Q: What does r2SCAN give for ZrMnFe (space group Cmcm)?
A: The rigidity modulus is 58 GPa and the Young's modulus of elasticity is 139 GPa.